formula & system & method & remark & apparent activation energy relative to the gas-phase reactant [eV] \\
\hline
elementary step CH$_{3}$CH(CH$_{3}$)OH* → CH$_{3}$CH(CH$_{3}$)O* + H* on CH$_{3}$-covered Ru(0001) with 5.9 preadsorbed CH$_{3}$ per nm² & simulation cell of 1.02 nm² in the surface plane & RPBE//rev-vdW-DF2 & any barrier to entering the layer is left out & 1.07 \\
dissociation of adsorbed CH$_{3}$CH(CH$_{3}$)OH to adsorbed CH$_{3}$C(CH$_{3}$)OH and H on Mo(110) with 2.3 preadsorbed acetylacetonate ligands per nm² & 1.75 nm² cell, acac: acetylacetonate & RPBE//rev-vdW-DF2 & the layer has a lower arrangement that the search missed; the barrier may be too high, as the path starts above the reactants' lowest state & 2.19 \\
reaction Al(CH3)3* → Al(CH3)2* + CH3* on Rh(211) precovered with 1.7 hfac per nm² & 1.78 nm² cell, hfac: hexafluoroacetylacetonate & RPBE//rev-vdW-DF2 & the layer has a lower arrangement that the search missed; the layer rearranges into a higher form than its reference, and a lower one may exist; the search may have missed a lower arrangement of the layer & 0.90 \\